According to PBEsol on r²SCAN+rVV10 geometries, a polar o-phase (Pca21) ZrO₂ (100) film with 6 layers of metal ions and vacuum on both sides (polarization axis c, 1×2 in-plane supercell, no surface passivation, 2 Zr replaced by Sm plus 1 O vacancy per 51 Å², substitution one cation layer below the outermost) (remark: not checked against measurements) has a solution energy of Sm taking up bixbyite Sm₂O₃ and giving off monoclinic ZrO₂ of 0.465 eV per Sm and a change in the vacuum level difference across the slab relative to the undoped slab (surface closer to the dopants minus surface farther away) of -0.40 eV.